First-principles data

| crystal | space group | case | theory | remark | ΔE_f [eV] |
|---|---|---|---|---|---|
| B82-Zr2Al | P6_3/mmc, no. 194 | neutral Al-on-Zr antisite (14-fold site), Zr-rich limit, 36-atom supercell | DFT-PBE | doubtful: it includes the strain energy of another functional's geometry | 0.62 |
| hexagonal MoVS4 | P-6m2, no. 187 | neutral vanadium-on-Mo antisite, 24-atom cell, chemical potentials of the pure elements | SevenNet-l3i5 (machine-learned potential) | doubtful: it includes the strain energy of another functional's geometry | -0.04 |
| hexagonal TiReSi | P-62m, no. 189 | neutral Si vacancy (6-fold site), 27-atom cell, chemical potentials of the pure elements | DFT (r2SCAN) | - | 4.67 |
| orthorhombic TaW2MoSe8 | Pmm2, no. 25 | neutral Ta self-interstitial, 24-atom cell, chemical potentials of the pure elements | DFT-PBE | doubtful: it includes the strain energy of another functional's geometry | 4.16 |
| HfSi5N8 | I-4 | neutral N vacancy (next to 3 Si), 28-atom cell, from the pure elements | MACE-MPA-0 (machine-learned potential) | - | 4.05 |
| rock-salt RbH | Fm-3m | neutral Rb vacancy, 32-atom cell, H-rich | PET-OMat-S (machine-learned potential) | - | 1.35 |
| trigonal In4PAs2Sb | P3m1, no. 156 | neutral As-on-Sb antisite, 32-atom cell, chemical potentials of the pure elements | DFT-PBEsol | - | -0.39 |
| monoclinic Sn2Si3C4Ge | Cm, no. 8 | neutral Ge-on-Si antisite (site 2 of 3), 30-atom cell, chemical potentials of the pure elements | DFT-PBE | - | 1.00 |
| tetragonal ruthenium dioxide (RuO2) | P4_2/mnm, no. 136 | neutral Ru vacancy, Ru-rich limit, 24-atom supercell | optB88-vdW | doubtful: it includes the strain energy of another functional's geometry | 3.35 |
| tetragonal Al3PAs2 | I-4m2, no. 119 | neutral Al vacancy (next to 4 As), 30-atom cell, chemical potentials of the pure elements | DFT (r2SCAN) | - | 4.91 |
| trigonal NbWS3Se | P3m1, no. 156 | neutral S vacancy (site 1 of 3), 24-atom cell, chemical potentials of the pure elements | MACE-MPA-0 (machine-learned potential) | doubtful: it includes the strain energy of another functional's geometry | 3.10 |
| hexagonal close-packed zirconium | - | neutral Zr self-interstitial, 36-atom cell, chemical potentials of the pure elements | DFT-PBE | - | 3.31 |
| rhombohedral InGa2AlO6 | R3, no. 146 | neutral Ga vacancy (site 1 of 2), 40-atom cell, chemical potentials of the pure elements | BLYP | doubtful: it includes the strain energy of another functional's geometry | 8.13 |
| SrCu2O3 | Cmmm | neutral Li interstitial, 36-atom cell, from the pure elements | DFT-PBEsol | - | -1.37 |
| trigonal ZrSnS3Se | P3m1, no. 156 | neutral S vacancy (site 3 of 3), 24-atom cell, chemical potentials of the pure elements | PET-OMat-S+D3(BJ) (machine-learned potential) | - | 1.87 |
| orthorhombic tridymite (SiO2) | C2221 | neutral O vacancy (site 2 of 3), 36-atom cell, Si-rich | DFT-PBEsol | - | 0.64 |
| SiC | P-6m2 | neutral Si-on-C antisite (site 1 of 2), 36-atom cell, Si-rich | SevenNet-l3i5 (machine-learned potential) | doubtful: it includes the strain energy of another functional's geometry | 1.47 |
| orthorhombic zinc sulfide (ZnS) | Imm2, no. 44 | neutral Zn vacancy, +0.75% biaxial (110) strain, 32-atom supercell, Zn-rich conditions | MACE-MPA-0 (machine-learned potential) | - | 3.59 |
| monoclinic In2GeSiO7 | Cm, no. 8 | neutral In vacancy, 33-atom cell, chemical potentials of the pure elements | RPBE | doubtful: it includes the strain energy of another functional's geometry | 8.61 |
| Hf5C4N | R-3m | neutral C interstitial, 30-atom cell, from the pure elements | DFT (LDA) | doubtful: it includes the strain energy of another functional's geometry | 4.24 |
| cubic TaNiSi | F-43m, no. 216 | neutral Si vacancy, 24-atom cell, chemical potentials of the pure elements | DFT-PBEsol | - | 2.16 |
| trigonal CSi3 | P3m1, no. 156 | neutral Si vacancy (next to 3 C), Si-rich limit, 36-atom supercell | r2SCAN+D4 | doubtful: it includes the strain energy of another functional's geometry | -0.28 |
| orthorhombic ordered Ga0.25In0.75Sb | Amm2, no. 38 | neutral Ga vacancy, 32-atom cell, chemical potentials of the pure elements | DFT-PBEsol | - | 2.01 |
| Li5CuO2S | P4/mmm | neutral S-on-Cu antisite, 36-atom cell, from the pure elements | DFT-PBE | - | 1.55 |
| cubic Zr4Co4BiSb3 | P-43m, no. 215 | neutral Zr vacancy (site 1 of 2), 24-atom cell, chemical potentials of the pure elements | PET-OMat-S (machine-learned potential) | - | 3.77 |
| rhombohedral cadmium hafnate (CdHfO3) | R3c, no. 161 | neutral Cd vacancy, 70-atom cell, chemical potentials of the pure elements | DFT (r2SCAN) | doubtful: it includes the strain energy of another functional's geometry | 5.80 |
| trigonal Ga5AlSb6 | P3m1, no. 156 | neutral Ga vacancy (site 1 of 5), 36-atom cell, chemical potentials of the pure elements | DFT (LDA) | doubtful: it includes the strain energy of another functional's geometry | 2.18 |
| LiAlS2 | P3m1 | neutral Li interstitial, 36-atom cell, from the pure elements | SCAN | doubtful: it includes the strain energy of another functional's geometry | -0.01 |
| Mg2ZnO3 | P2/m | neutral O vacancy (site 4 of 4), 48-atom cell, from the pure elements | DFT-PBEsol | - | 5.73 |
| monoclinic Ga2AlAs3 | Cm, no. 8 | neutral Ga vacancy (site 1 of 2), -1.6% equibiaxial strain in (10-10) ∥ cubic {211}, supercell size: 24 atoms, pure elemental reservoirs | DFT-PBE | doubtful | 3.04 |
| Bi3SbSeSTe4 | - | neutral Sb-on-Bi antisite (next to 1 Se and 5 Te) in a sheet, 20-atom cell, chemical potentials of the pure elements | DFT (LDA) | - | 0.18 |
| B2 CoAl | Pm-3m | neutral Co-on-Al antisite, 32-atom cell, Co-rich | DFT-PBEsol | - | 0.79 |